Calculated properties

β-phase ZrF4(-111), top Zr atom (originally bonded to 6 F) carrying 2 hfac (the surface has 2 F fewer), 1.80 nm^2 surface supercell / r2SCAN+rVV10 / Bader charge of the Zr atom: 2.83 e / total Bader charge of the ligands: -1.29 e / outward displacement of the Zr atom: 0.65 Å / length of the Zr atom's shortest bond to the surface: 1.99 Å / number of the Zr atom's remaining bonds to the surface: 3
β-phase ZrF4(100), top Zr atom (originally bonded to 6 F) carrying 2 NMe2 (the surface has 2 F fewer), 1.54 nm^2 surface supercell / r2SCAN+rVV10 (remark: a state may be metastable) / Bader charge of the Zr atom: 2.65 e / total Bader charge of the ligands: -0.90 e / outward displacement of the Zr atom: 0.10 Å / length of the Zr atom's shortest bond to the surface: 2.06 Å / number of the Zr atom's remaining bonds to the surface: 4
F-covered monoclinic ZrO2(-111), 18.0 F atoms/nm², top Zr atom (originally bonded to already come out onto the surface, 6.4 Å from its site, and has 6 F) carrying 2 Br (the surface has 2 F fewer), 1.33 nm² cell of a rebuilt version of the surface / r2SCAN+rVV10 (remark: the surface has many rebuilt forms, and lower ones may exist; the surface is metastable, as it has a lower form) / Bader charge of the Zr atom: 2.58 e / total Bader charge of the ligands: -1.13 e / outward displacement of the Zr atom: 0.01 Å / length of the Zr atom's shortest bond to the surface: 2.21 Å / number of the Zr atom's remaining bonds to the surface: 3